Formula  Case  Functional  Maximum restoring force on AlBr [eV/Å]  Δz of AlBr at F_max [Å]  AlBr desorption angle, measured from the normal as it comes clear [deg]  in-plane COM kinetic energy of the outgoing AlBr as it escapes the surface [eV]  Kinetic part of the AlBr rovibrational energy at escape [eV]  Substrate kinetic energy as AlBr escapes from the surface [eV]
Br-modified Al(110) (4.4 Br nm⁻² added to the bare surface)  recoil ejection of AlBr from the surface, 0.90 nm² cell, 0 K, one simulation of a 3.15 eV kick along the outward normal to the whole AlBr unit, which is anchored by 7 Al-Al bonds and whose Al sits 2.31 Å below the top atom  r2SCAN molecular dynamics  1.32  1.04  11  0.00  0.02  0.31